r2SCAN+rVV10 run on Al0.67Sc0.33N:Y (16.7 cat%), layered hexagonal structure with the layers fixed flat, epitaxial constraint: wurtzite-phase (0001), biaxial strain +3%, single quasirandom configuration, Al24Sc16Y8N48 finished: average effective coordination number of N = 4.1, d_mean(N), bond length = 2.045 Å